{"formula": "TiP-type AsZr", "sg": "P6_3/mmc, no. 194", "case": "+5.4% shear strain between [11-20] and [0001]", "xc": "rev-vdW-DF2", "mean density of states in a window of roughly ±0.2 eV centred on EF [states/eV per atom]": 0.325, "strain-induced change in total energy [meV per atom]": 21.35, "shearing stress [GPa]": 6.198}
{"formula": "Ir2TaTi5", "sg": "P-4m2, no. 115", "xc": "PBEsol", "lowest optical phonon frequency at Γ (imaginary shown as negative) [1/cm]": 109.7}
{"formula": "AlIn2", "sg": "C2/m, no. 12", "case": "on the lattice of In2Sn", "xc": "PBEsol", "remark": "doubtful", "mean density of states in a window of roughly ±0.2 eV centred on EF [states/eV per atom]": 0.500}
{"formula": "MoPRh", "sg": "P-62m, no. 189", "xc": "MACE-MPA-0 (machine-learned potential)", "formation enthalpy [eV/atom]": -0.56}
{"formula": "CHf2N2Nb2", "sg": "Imm2, no. 44", "xc": "HSE06", "formation enthalpy [eV/atom]": -1.14}
{"formula": "FePSe", "sg": "Pmn2_1, no. 31", "xc": "r2SCAN+rVV10", "net spin moment [μB/atom]": 0.28}
{"formula": "Ba3Hf2O9Sn", "sg": "P-3m1, no. 164", "xc": "r2SCAN", "lowest optical phonon frequency at Γ (imaginary shown as negative) [1/cm]": 94.79, "average κL at 300 K [W/(m·K)]": 7.667, "κL (⊥ c, 300 K) [W/(m·K)]": 7.795, "lattice contribution to the c-axis thermal conductivity at 300 K [W/(m·K)]": 7.412, "mean phonon thermal conductivity κph at 300 K, excluding phonon-isotope scattering [W/(m·K)]": 7.712}
{"formula": "α-VIr", "sg": "Cmmm", "case": "-0.5% uniaxial strain along [100]", "xc": "HSEsol", "mean density of states in a window of roughly ±0.2 eV centred on EF [states/eV per atom]": 0.151, "average vF [10⁵ m/s]": 5.430, "strain-induced change in total energy [meV per atom]": 0.462, "uniaxial stress σ (positive in tension) [GPa]": -2.319}
{"formula": "HgSe2Zn", "sg": "P3m1, no. 156", "xc": "Stillinger-Weber (force field)", "B0 [GPa]": 59}
{"formula": "AlB2-type B2Zr", "xc": "r2SCAN", "bulk resistivity at room temperature [μΩ cm]": 5.2, "measured": "resistivity = 9.2 μΩ cm (298 K)"}
{"formula": "TiTa3C2P2", "sg": "P3m1", "xc": "r2SCAN", "mean density of states in a window of roughly ±0.2 eV centred on EF [states/eV per atom]": 0.254}
{"formula": "MoSi2V5", "sg": "P-4m2, no. 115", "xc": "r2SCAN", "cell parameter a [Å]": 4.701, "cell parameter along the c axis [Å]": 4.733, "density [g cm⁻³]": 6.457, "nearest-neighbor distance averaged over all atoms [Å]": 2.412}